rev-vdW-DF2 gives CH3N(CH3)CHCHN(CH3)CH3 adsorbed on Ni-terminated δ-Ni2Si(100) (axes b < a < c) a d$_{min}$(N–Ni), adsorbate N to surface Ni of 2.08 Å, a d$_{min}$(C–Ni), adsorbate C to surface Ni of 2.05 Å, a d$_{max}$(C-N) within the adsorbate of 1.49 Å, a r(C–C) within the adsorbate of 1.42 Å and a d_C–H of the adsorbed species of 1.14 Å.
vdW-DF2 predicts that atomic nitrogen adsorbed on the clean (111) facet of Ni (θ = 1.20 nm⁻²) has a d$_{min}$(N_ads-Ni_surf) of 1.78 Å.
r²SCAN+rVV10 predicts that Hf(NEtMe)4 adsorbed on bare NiSi(010), in the setting Pnma, whose b is the shortest axis (not dissociated, surface concentration 0.44E14 cm-2) (remark: the thin slab distorts; the surface is metastable, as it has a lower form) has a d$_{min}$(N_ads-Ni_surf) of 2.06 Å, a d$_{min}$(N_ads-Si_surf) of 1.93 Å, a maximum adsorption-induced Hf–N bond length change of 0.237 Å, a maximum adsorption-induced C–N bond length change of 0.050 Å and a maximum adsorption-induced C–H bond length change of -0.017 Å.